Calculations on the Li_Ga-V_O complex in monoclinic Ga2O3 (charge +2, spin 1, on the Ga site with 4 O at a mean 1.84 Å and the O site with 3 Ga at a mean 1.91 Å, about Cs symmetry, nucleus: O with 1 Li at 1.84 Å and 2 Ga at 1.89 to 2.02 Å, with the most spin, mean of 2 alike) with r2SCAN on HSE06 geometries (remark: in a test radical the isotropic part was over 25% off the all-electron value) yield a ¹⁷O hyperfine coupling (A_xx + A_yy + A_zz)/3 of -48.8 MHz and an anisotropic part b of the ¹⁷O hyperfine interaction (A∥ = a_iso + 2b) of -56.0 MHz.
With PBEsol, we obtain for the band of the antisymmetric deformation of CH3 bonded to Si (mixed with the antisymmetric deformation of CH3 bonded to N; 7 modes per cell) at the reacting site after the step SiMe3(NMe2) → SiMe3* + NMe2* on pristine InAs(110) (slab model with a cell area of 1.6 nm²) (remark: the product may have lower forms) an intensity-weighted mean harmonic frequency of 1368 cm^-1.
Calculations on a Si atom (bonded to 1 O at 1.64 Å and 3 N at 1.75 to 1.80 Å; bonded to the added O; 1.0 Å into the amorphous Si3N4 from the interface at the N face (000-1) of GaN) at a Si dangling bond (backed by three N) with added OH (charge 0; 1.4 Å into the amorphous Si3N4 from the interface at the N face (000-1) of GaN) in a stack of polar-oriented GaN with Si3N4 overlayers with HSE06 ΔSCF (remark: atoms' shifts narrowly missed their lab check; one small model of the interface; the frozen core made Si's shifts 12% too large in test molecules) yield a Si 2p binding energy shift with respect to the same atom without the defect of 0.49 eV.
Calculations on an O atom (bonded to 1 Ga and 2 Zn; 3.33 Å from the defect) at an O vacancy holding one H (charge +1; as H on metal; the missing O was bonded to 1 Ga and 3 Zn; nearest metals Zn at 1.9 Å, Zn at 1.9 Å, Ga at 2.0 Å, Zn at 2.4 Å and Zn at 3.7 Å) in non-crystalline Ga-Zn oxide of metal composition Ga:Zn = 1:1 with LAK on r2SCAN geometries (remark: such values missed their lab check; a learned potential made the glass) yield an oxygen-17 quadrupolar coupling C_Q of 5.04 MHz.